Calculated properties

O$_{6}$ScY$_{3}$ in R$\bar{3}$, rhombohedral, Ta$_{\mathrm{Sc}}$ center (site 2 of 2), 1 out of 4 | DFT (LDA) (remark: doubtful: it includes the strain energy of another functional's geometry) | ΔE$_{sub}$ 5.11 eV
C$_{2}$Ge$_{7}$Sn in I$\bar{4}$m2, tetragonal, neutral Ge$_{\mathrm{C}}$ center, 50-atom supercell, referenced to the pure elements | DFT-PBEsol | formation energy -2.65 eV
Ba2SrFeO6 in I4/m | DFT-r2SCAN (remark: doubtful) | ΔH$_{f}$ -2.31 eV atom⁻¹
CoCu$_{3}$ in P$\bar{6}$m2, hexagonal, (11$\bar{2}$0) facet, d$_{slab}$ = 3.7 Å | DFT-r2SCAN (remark: doubtful) | average DOS within approximately ±0.2 eV of the Fermi level 0.455 states/eV per atom
Cd$_{2}$O$_{3}$Zn in Imm2, orthorhombic | DFT-HSE06 | calculated width of the largest electronic gap close to E$_{F}$ 1.273 eV | calculated highest occupied to lowest unoccupied eigenvalue gap 1.273 eV
Al$_{2}$GaP$_{3}$ in Cc, monoclinic | WC (remark: doubtful: it includes the strain energy of another functional's geometry) | ΔH$_{f}$ -0.53 eV atom⁻¹
La2PAs in P4/mmm, (110) surface, 12.1 Å film | DFT-HSE06 | calculated bandgap 0.18 eV
Pb4Sn4Se2Te3S3 in Pm | DFT-PBEsol | ΔH$_{f}$ -0.39 eV atom⁻¹
BF$_{5}$Zn in C2/c, monoclinic, Bi$_{\mathrm{Zn}}$ center, 1 out of 4 | TM | cell spin magnetic moment 1.002 μ_B | highest spin moment of any atom 0.513 μ_B
Al$_{2}$C$_{2}$La in P$\bar{3}$m1, trigonal, neutral V$_{\mathrm{C}}$ center, calculated in a cell of 30 atoms | DFT-PBEsol | average DOS within approximately ±0.4 eV of the Fermi level 0.266 states/eV per atom
FeIr$_{2}$W in I4/mmm, tetragonal, (100) facet, d$_{slab}$ = 3.8 Å | PET-OMat-S (machine-learned potential) | surface energy σ 2.96 J/m²
HfIn$_{2}$Pd in P4/mmm, tetragonal, Ga$_{\mathrm{In}}$ center, 1 out of 16 | DFT-PBEsol | ΔE$_{sub}$ -0.16 eV
Bi2Pd in Fm-3m, neutral Pd-on-Bi antisite, 24-atom cell | DFT-r2SCAN | average DOS within approximately ±0.4 eV of the Fermi level 0.458 states/eV per atom
Al$_{5}$NiPd$_{4}$ in P4/mmm, tetragonal, (110) facet, d$_{slab}$ = 4.2 Å | DFT-HSE06 | calculated bandgap 0.00 eV
hexagonal palladium monotelluride, Si$_{\mathrm{Pd}}$ center, 1 out of 16 | optB88-vdW | average DOS within approximately ±0.4 eV of the Fermi level 0.545 states/eV per atom
As$_{2}$GeTe$_{4}$ in C2/m, monoclinic | DFT (LDA) | calculated bandgap 0.19 eV